First-principles data

[r2SCAN+rVV10] NiHf₂Te₂ [P6₃/mmc]: volume = 24 A^3/atom
[PBEsol] CoIr [P4/mmm]: volume = 12 A^3/atom
[PBEsol] Ra₂SrMoO₆ [C2/m]: volume = 16 A^3/atom
[r2SCAN+U] RbCo2F7 [I41/amd]: volume = 14 A^3/atom